With rev-vdW-DF2, we obtain for InSbSeTe2 (space group R-3m) a volume of 30 Å³ per atom.
Calculations on Ba3SrIr2O9 (space group P-3m1) with MACE-MPA-0 (machine-learned potential) yield a shear modulus (Hill average) of 42.58 GPa, a Young's modulus (Hill average) of 108.3 GPa, an elastic constant C11 of 141.6 GPa, an elastic constant C12 of 55.66 GPa, an elastic constant C13 of 53.00 GPa and an elastic constant C33 of 110.4 GPa.